First-principles data

Crystal	Method	Remark	Trans-sheet penetration energy barrier measured from the as-landed position [eV]
one Al atom on free-standing pristine monolayer 1T-HfSe2	HSE06+rVV10 on r²SCAN+rVV10 geometries	not checked against measurements; may not be converged	2.79
one Cu atom on free-standing pristine monolayer 1H-WSe2, at 4% biaxial tension	r²SCAN+rVV10	not checked against measurements	0.98